harmonic transition-state theory on RPBE//rev-vdW-DF2 run on reaction Ir(C2H4)2(acac)* → Ir(CH3C(O)CC(CH3)O)(C2H4)2* + H* on Ir(111) precovered with 7.4 O per nm², 1.61 nm² cell, acac: acetylacetonate (remark: may be too fast, as any rise to the separated fragments isn't counted; the reactant is unbound in this method, so this means little) finished: log₁₀ of the forward rate constant k_f (s⁻¹) at 200 °C = 0.9, log₁₀ of the forward rate constant k_f (s⁻¹) at 300 °C = 3.2, log₁₀ of the forward rate constant k_f (s⁻¹) at 400 °C = 4.9
harmonic transition-state theory on r2SCAN+rVV10//rev-vdW-DF2 run on surface reaction BH2F_ads → BH2_ads + F_ads on single-crystal Rh(100) (remark: the same calculation in rev-vdW-DF2 missed its lab check on barriers; the path may rise further; only an estimate, as no saddle converged; further bonds break past the saddle) finished: log₁₀ of the forward rate constant k_f (s⁻¹) at 200 °C = 12.0, log₁₀ of the forward rate constant k_f (s⁻¹) at 300 °C = 12.0, log₁₀ of the forward rate constant k_f (s⁻¹) at 400 °C = 12.0, log10 of the reverse rate constant in s⁻¹ at 300 °C, per site at unit coverages = -3.4, log10 of the fraction of gas-phase collisions with the surface that lead to reaction at 300 °C = -0.6
harmonic transition-state theory on r2SCAN+rVV10//rev-vdW-DF2 run on the reaction Ru(dmbd)(CO)3* → Ru(CO)3* + dmbd* on Ru(0001) precovered with 7.5 CO per nm², 1.59 nm² cell, dmbd: 2,3-dimethylbutadiene (remark: the same calculation in rev-vdW-DF2 missed its lab check on clean surfaces' barriers; DFT didn't follow the whole path; an earlier saddle may be higher; may be too fast, as any rise to the separated fragments isn't counted) finished: log₁₀ of the forward rate constant k_f (s⁻¹) at 200 °C = -9.4, log₁₀ of the forward rate constant k_f (s⁻¹) at 300 °C = -5.6, log₁₀ of the forward rate constant k_f (s⁻¹) at 400 °C = -3.0, log10 of the reactive uptake coefficient at 300 °C, excluding site blocking by the layer = 0.0